formula; case; theory; remark; log10 of the equilibrium fractional coverage by the intact molecule, ignoring reactions (250 °C)
amorphous Si3N4 slab terminated by F (4.3 per nm²) and NH (4.3 per nm²); Mo(CO)6 adsorbed, 1.16 nm² supercell, gas pressure 10 Pa; transition-state theory on r2SCAN+rVV10; "not checked against measurements; one patch of a glass that a learned potential made; the slab has a lower form"; -8.0
bare Ru(0001); "(cyclopentadienyl)tris(dimethylamido)hafnium adsorbed on a full inhibitor layer of thiophene (bound by thiophene → C4H4S*; 2.5 per nm²), 1.57 nm² cell, gas at 10 Pa"; transition-state theory on r2SCAN+rVV10; "not checked against measurements; with estimated vibrations"; -6.5
OH-terminated amorphous SiO2 (4.1 OH nm⁻²); "bis(ethylcyclopentadienyl)ruthenium adsorbed on a full inhibitor layer of CF3COOH (bound by CF3COOH + OH* → C2O2F3* + H2O; 3.4 per nm²), less one molecule per cell,, 1.45 nm² supercell, gas pressure 10 Pa"; transition-state theory on rev-vdW-DF2//r2SCAN+rVV10; "not checked against measurements; one patch of a glass that a learned potential made; the slab has a lower form; with estimated vibrations"; -8.2
clean W(110) surface; "tetrakis(dimethylamido)hafnium adsorbed on a full inhibitor layer of pyridine (bound by pyridine → C5H4N* + ½ H2; 4.7 per nm²), less one molecule per cell,, 1.48 nm² supercell, gas pressure 10 Pa"; transition-state theory on rev-vdW-DF2//r2SCAN+rVV10; "not checked against measurements; with estimated vibrations"; -7.3